At the r²SCAN+rVV10 level, a parallel bilayer of CdI2-type ZnCl2 sliding from AbC AbC to AbC BcA stacking (sites lettered from the bottom, anions in capitals) shows a lattice constant set equal to that of the freestanding monolayer of 3.526 Å.

At the DFT-PBEsol level, CdSe [P63mc] (wurtzite structure, in tension along [10-10], other stresses relaxed) shows a tensile Cauchy stress σ at a strain of 1% of 0.43 GPa, a tensile Cauchy stress σ at a strain of 2.5% of 1.10 GPa, a tensile Cauchy stress σ at a strain of 5% of 2.26 GPa, a tensile Cauchy stress σ at a strain of 7.5% of 3.44 GPa, a tensile Cauchy stress σ at a strain of 10% of 4.60 GPa and a tensile Cauchy stress σ at a strain of 12.5% of 5.66 GPa.

At the binary-encounter-Bethe (BEB) theory on G0W0 levels//ωB97X-D3(BJ) level, gaseous B(CF3)3 (name: tris(trifluoromethyl)borane) (remark: not checked against measurements) shows an ionization rate constant K_iz for Maxwellian electrons at T_e = 2 eV of 2.8e-17 m³/s, an ionization rate constant K_iz for Maxwellian electrons at T_e = 3 eV of 5.1e-16 m³/s, an ionization rate constant K_iz for Maxwellian electrons at T_e = 5 eV of 6.6e-15 m³/s and an ionization rate constant K_iz for Maxwellian electrons at T_e = 10 eV of 5.8e-14 m³/s.

At the r²SCAN+rVV10 on rescaled rev-vdW-DF2 geometries level, outward diffusion of H at the Al-terminated Al3Ti(110) surface (1.4 H atoms/nm², from its most stable site 2.15 to 5 Å deep to that up to 2.15 Å deep) (remark: not checked against measurements) shows an effective barrier for the overall process, ZPE not included of 0.25 eV.

According to binary-encounter-Bethe (BEB) theory on Hartree-Fock orbitals with an ωB97M-V threshold, gaseous InFI2 (name: fluorodiiodoindium) (remark: this method missed its lab check) has a maximum of the total ionization cross section σ_ion(E) for electron collisions of 13.8 Å².

According to HISS, the Cu interstitial neighboring La incorporated on the Hf sublattice (Cuᵢ–La_{Hf}) in monoclinic HfO₂ [P2₁/c] (net spin 1 μB at charge +1 and 0 μB at charge 0) (remark: one vibration describes it poorly; such values missed their lab check) has a Huang–Rhys factor in charge state +1, starting from the geometry of charge state 0 of 74, an energy of the effective phonon mode at charge +1, 1D configuration coordinate for the +1/0 transition of 24 meV, a Huang–Rhys factor in charge state 0, starting from the geometry of charge state +1 of 72, an energy of the effective phonon mode at charge 0, 1D configuration coordinate for the +1/0 transition of 18 meV and a photoluminescence linewidth at 0 K for recombination of a conduction-band electron with the defect in charge state +1 of 0.45 eV.

According to HSE06 ΔSCF on r²SCAN geometries, an O atom (neighbours Zn at 1.90 Å (which has 4 O), In at 2.05 Å (5 O), In at 2.21 Å (4 O), In at 2.38 Å (6 O); 2.36 Å from the defect) at an O vacancy (charge 0; the missing O was bonded to 3 In; nearest metals In at 1.8 Å, In at 1.9 Å, In at 2.4 Å, Zn at 3.0 Å and In at 3.8 Å) in amorphous In-Zn oxide (In:Zn = 5:1) (remark: not checked against measurements; a learned potential made the glass) has an O 1s BE shift vs. mean O BE of the defect-free film of 0.44 eV.

At the ωB97X-D3(BJ) level, gaseous NbF5(py) (name: pentafluoro(pyridine)niobium) shows a length of the shortest bond between central Nb and ligand F of 1.847 Å, a longest centre–ligand distance r_max(Nb–F) of 1.877 Å, a distance between the niobium and nitrogen atoms of 2.311 Å, a minimum F-Nb-F angle of 88 deg, a maximum F-Nb-F angle of 163 deg and a smallest F–Nb–N bond angle of 81 deg.

According to DFT-r2SCAN, Si₃Ge (P-4m2 phase) in which phosphorus substitutes for 0.521% of the silicon (1.9×10²⁰ P atoms per cubic centimeter) (ordered alloy, periodic array of neutral dopants, site beside 4 Si, at the undoped r2SCAN lattice, site symmetry -42m, no spin-orbit coupling) (remark: not checked against measurements; another form is close in energy, and other methods may prefer it) has a Fermi level relative to the conduction band minimum in the rigid-band model of the undoped host with the same number of electrons of 0.226 eV and a density of states at the Fermi energy for a rigid-band model of the pristine host with equal electron density of 2.1e+21 per eV per cm³.

At the r²SCAN+rVV10 level, single Ca atom on freestanding GaS monolayer with one S vacancy in the top S layer (at the transition state for passing through) shows an atom height above the monolayer mid-plane of 0.57 Å, a net Bader charge of Ca of 1.37 e, a Hirshfeld magnetic moment of Ca of 0.00 Bohr magnetons, a net spin magnetization of 0.0 Bohr magnetons, a shortest Ca–S distance d_min of 2.66 Å and a shortest Ca–Ga distance d_min of 2.76 Å.

According to RPBE//rev-vdW-DF2, Ta(CH₃O)₂(NH₃)* → Ta(CH₃O)₂(NH₂)* + H* on the N-terminated ε-TaN(101̄1) surface (remark: this method puts whole depositions too far uphill) has a surface reaction energy ΔE, each adsorbate in its own cell of -1.20 eV.

According to rev-vdW-DF2, the reaction Al(N(CH3)2)* → Al* + N(CH3)2* on Al/Rh-terminated RhAl(110) precovered with 4.0 Cl per nm² (1.01 nm² cell) (remark: this method missed its lab check on clean surfaces' barriers; the layer rearranges into a higher form than its reference, and a lower one may exist; an adsorbed state may be short-lived; the barrier may be too high, as the path starts above the reactants' lowest state) has a transition-state energy relative to the separately adsorbed products of 0.31 eV.

At the DFT-PBEsol level, the band of the rock of CH2 bonded to two C (the lower in wavenumber of 2 such; one mode per cell) at the reacting site after the step Ru(chd)(CO)3 → Ru(chd)(CO)2* + CO (chd = 1,3-cyclohexadiene) on hydroxyl-terminated α-Al₂O₃(0001) (15.3 μ-OH/nm²) (1.4 nm² cell) (remark: such values missed their lab check in r2SCAN+rVV10; the product may have lower forms) shows a harmonic frequency of 781 cm^-1.

According to DFT-r2SCAN, a Zn atom (bonded to 4 O; 3.08 Å from the defect) at an O vacancy holding one H (charge -1; as H on metal; the missing O was bonded to 2 In and 2 Zn; nearest metals Zn at 1.5 Å, In at 1.7 Å, Zn at 2.1 Å, In at 2.5 Å and In at 3.5 Å) in amorphous oxide with a metal composition of In:Ga:Zn = 2:1:3 (remark: such values missed their lab check; a learned potential made the glass; it may ionize in a larger cell; metals trap two of the electrons, and in HSE06 such forms are almost never as stable as charge +1) has a zinc-67 quadrupolar coupling C_Q of -21.3 MHz and a η_Q of 0.38.

According to DD-r²SCAN, Be on Ga's site next to Zn on Ga's site in wurtzite GaN [P63mc] (net spin 1 μB at charge +1 and 0 μB at charge 0) (remark: one charge is never the lowest (negative U); such barriers missed their lab check, and real ones can be far lower) has a classical barrier to electron trapping by the defect in charge state +1, from configuration-coordinate curves of 0.85 eV.

At the HSE06 on r²SCAN geometries level, an O atom (bonded to 1 In, 1 Ga and 1 Zn; 3.07 Å from the defect) at an O vacancy (charge 0; the missing O was bonded to 1 In and 2 Zn; nearest metals Zn at 1.6 Å, Zn at 1.6 Å, In at 2.1 Å, Zn at 2.8 Å and In at 3.0 Å) in amorphous In-Ga-Zn oxide (In:Ga:Zn = 1:1:2) (remark: such values missed their lab check; a learned potential made the glass) shows a ¹⁷O quadrupole coupling C_Q (eQV_zz/h) of 5.21 MHz.

According to TASK on r²SCAN geometries, AlN (P63mc) with S on 2.78% of the N sites (1.3×10²¹ cm⁻³) (periodic array of neutral dopants, at the undoped r2SCAN lattice, site symmetry m, no spin-orbit coupling) (remark: not checked against measurements; one dopant per cell can't show mixed charge states) has a ratio of free-carrier concentration in the host bands to dopant concentration of 0.00.

According to DFT-r2SCAN, CdTe [F4̄3m] (in shear on (001) along [100], other stresses relaxed) has a shear modulus G at small strain of 20 GPa.

According to r²SCAN+rVV10, a •Si≡O_3 centre near the Si(001)/SiO₂ interface (model 3) (3.6 Å into the amorphous SiO2 from interface 2, total charge 0, reaction: Si-H + NH3 → Si-NH2 + H2) (remark: one path at one site in one model; the reactants have a lower arrangement; not checked against measurements) has a barrier for the forward reaction of 1.39 eV.

According to HSE06 ΔSCF on r²SCAN+rVV10 geometries, a Ta atom (in Cl4Ta; bonded to 4 Cl, and to O and F of the surface) of reacted TaCl5 (split into Cl4Ta (on F, O and Zn) and Cl (on Zn)) on fluorinated wurtzite ZnO(101̄0) with 11.9 F per nm² (coverage 0.75 per nm²) (remark: its lab check passed, but had no case like this; the surface is metastable, as it has a lower form; its calibration, in a metal, may not carry over; other products may be lower; less sure, as electrons probably drifted into a level that the hole pulls down; functionals disagree widely; less sure for a transition metal in a compound) has a Ta 4f7/2 BE (vs. E_vac of the adsorbate-free surface, one-point calibration to experiment) of 34.16 eV.

At the LAK on r²SCAN geometries level, SiGe (F-43m) with Mg on 3.12% of the Si sites (7.3×10²⁰ cm⁻³) (ordered alloy, periodic array of neutral dopants, at the undoped r2SCAN lattice, no spin-orbit coupling) (remark: not checked against measurements; its carriers are neither clearly free nor bound; the valence band edge is ill-defined) shows a calculated mean energy of the minority-spin in-gap impurity band above the valence band maximum of 0.18 eV, a calculated E_bottom(in-gap impurity band, minority spin) − E_VBM of 0.06 eV, a calculated top of the spin-down (minority) in-gap impurity band, referenced to the valence band top of 0.40 eV, an occupancy of the minority-spin in-gap impurity band of 14 %, a projection of the spin-down (minority) in-gap impurity band onto the Mg atom of 4 % and a contribution from the neighbours of Mg to the impurity band in the band gap (minority spin) of 37 %.

According to r²SCAN ΔSCF on r²SCAN+rVV10 geometries, an N atom (in NO; bonded to O, and to 2 Si of the surface) of reacted NO (inserted into a surface Si-Si bond) on Si(100)-(2×1), with one H on each dimer atom (coverage 0.85 per nm²) (remark: its lab check passed, but had no case like this; other products may be lower; less sure, as electrons probably drifted into a level that the hole pulls down) has a N 1s BE (vs. E_vac of the adsorbate-free surface, one-point calibration to experiment) of 403.82 eV.

According to rev-vdW-DF2//r²SCAN+rVV10, the removal of one surface atom as ZrF4(g) on rearranged form of bare monoclinic ZrO2(001), after adsorbing 16.8 HF per nm² (1.07 nm² cell) (remark: not checked against measurements; a rebuilt layer, which a real surface needn't reach; an upper bound) has an energy required for removal at the least strongly held site found, any ligands being taken from the surface of 2.55 eV.

At the B3LYP-D4/C-PCM level, the Si(OSiH₃)(OH)₂-CH₃ + H₂O₂ reaction in water (Si–C bond oxidation, low-k OSG cluster model) (3 further explicit waters, etchant at 1 mol/L, multistep oxidation) (remark: this method missed its lab check) shows a free energy rise between the two structures that determine the ωB97M-V barrier (25 °C) of 157.7 kJ/mol.